PBEsol gives L21 ScAu2In a calculated density of 12.31 g/cc, an energy relative to competing phases of 2 meV/atom and a density of states at the Fermi energy of 0.44 per eV per atom.

r2SCAN predicts that SrRhSb in Pnma has a calculated density of 7.27 g/cc, an energy relative to competing phases of 59 meV/atom, an atomization energy per atom of 4.08 eV atom⁻¹ and a density of states at the Fermi energy of 0.66 per eV per atom.